Calculated properties

Within HSE06//r2SCAN+rVV10, m-HfO2(-111), clean before modification, with 0.8 O nm⁻² converted to 2 F each (periodic surface cell, 1.31 nm² in area) is found to have a shift of the vacuum level from the unmodified surface (against the potential deep in the slab) of 0.05 eV.
Within RPBE on r2SCAN+rVV10 geometries, one Hf atom on free-standing graphene with a divacancy (remark: the same calculation in r2SCAN+rVV10 missed its lab check) is found to have a binding energy (at its deepest site, against the free atom, positive if bound) of 6.93 eV, an energy relative to the free atom (at the transition state for passing through) of -4.96 eV, an energy relative to an adatom on the pristine sheet (at its deepest site) of -6.05 eV and an energy relative to an adatom on the pristine sheet (at the transition state for passing through) of -4.07 eV.
Substitutional Ga on the Ti site (Ga_Ti) in rutile (TiO2) (under the most favourable growth conditions for the dopant, Δμ_Ga = -3.57 eV and Δμ_Ti = -7.76 eV relative to the elemental phases) was studied in r2SCAN with HSE06 band edges (remark: not checked against measurements), where its formation energy with Fermi level at valence band top (charge +1) equals 1.90 eV, its formation energy with Fermi level at valence band top (charge -1) equals 2.12 eV and its formation energy with Fermi level in mid gap equals 0.43 eV.
Within r2SCAN+rVV10, Sn-doped monoclinic HfO2 (P21/c) with 37.5% of cation sites substituted (unstressed, disorder represented by a single Hf20Sn12O64 quasirandom cell) (remark: the monoclinic phase is strongly distorted) is found to have a monoclinic angle of 95.0 degrees and a volume per cation site of 35.02 Å³.
Within r2SCAN on HSE06 geometries, substitutional C on the O site (C_O) in corundum (Al2O3) (charge +3, spin 1/2, about C1 symmetry, nucleus: Al with 5 O at 1.76 to 2.07 Å and 1 C at 2.16 Å, 2.16 Å from the atom with the most spin) (remark: the sign means little, as η is near 1) is found to have a quadrupole coupling eQVzz/h of ²⁷Al of 5.36 MHz.
w-GaN:La with La at 4.17% of cation sites (unstressed, disorder represented by a single Ga46La2N48 quasirandom cell) was studied in r2SCAN+rVV10, where its mean Bader charge of Ga equals 1.66 e, its mean Bader charge of La equals 1.85 e and its mean Bader charge of N equals -1.67 e.
Within ωB97M-V//PBE0-D3(BJ), the gas-phase reaction InMe2(NSi2H6) → InMe2 + NSi2H6 (NSi2H6: disilylamido) (remark: not checked against measurements) is found to have a bond dissociation enthalpy at 298 K of 362.8 kJ/mol, a Gibbs energy of reaction at 298 K and 1 bar of 305 kJ/mol, a Gibbs energy of reaction at 500 K and 1 bar of 264 kJ/mol and a Gibbs energy of reaction at 700 K and 1 bar of 224 kJ/mol.
The N-O pair (N_Ge–O_i) in Ge (experimental lattice constants, q = -1) was studied in r²SCAN, where its Bader charge of Ge (one atom 4.6 Å from the defect's centre) equals -0.02 e and its Bader charge of Ge (mean over 2 atoms 5.0 Å from the defect's centre) equals -0.03 e.
the electron-induced dipolar dissociation of gaseous TiF(NH2) into TiF⁺ and NH2⁻ was studied in CCSD(T)//ωB97X-D3(BJ) (remark: not checked against measurements), where its thermochemical threshold energy at 0 K equals 10.40 eV.
A surface Ir atom (bonded to 9 Ir, and to N and Ti of the adsorbate; 0.2 Å above the adsorbate-free surface's top heavy atom) beside intact adsorbed Ti(NMe2)4 on bare Ir(111) (coverage 0.98 per nm²) was studied in r2SCAN+rVV10, where its shortest bond length Ir-Ir equals 2.70 Å, its longest bond length Ir-Ir equals 2.84 Å, its bond length Ir-N (to the adsorbate) equals 2.16 Å and its bond length Ir-Ti (to the adsorbate) equals 2.74 Å.
A Zn atom (neighbours O at 1.84, 1.90 and 2.02 Å; nearest metal Zn at 2.88 Å; 2.37 Å from the defect) at an O vacancy (charge +2; the missing O was bonded to 1 In, 1 Ga and 1 Zn; nearest metals Zn at 2.4 Å, In at 2.5 Å, Ga at 2.7 Å, Zn at 3.0 Å and In at 3.2 Å) in reduced-density amorphous InGaZnO4 (ρ = 5.53 g cm⁻³) was studied in LAK ΔSCF on r2SCAN geometries (remark: not checked against measurements; a learned potential made the glass; without the cell's charged background, about 0.2 eV higher per unit of positive charge), where its core-level Zn 2p binding-energy shift (relative to its element's mean in the defect-free film) equals 1.14 eV.
NH3 adsorbate on a clean TiN(100) substrate (molecularly adsorbed at 0.86 per nm²) was studied in r2SCAN+rVV10 (remark: the program warned about an electronic state), where its deformation energy of the surface equals 0.07 eV, its deformation energy of the adsorbate equals 0.00 eV, its interaction energy of the deformed adsorbate and surface equals -1.01 eV, its nonlocal dispersion term of the adsorption energy equals -0.16 eV, its zero-point energy change on adsorption equals 0.09 eV and its highest harmonic wavenumber of the adsorbate equals 3571 cm-1.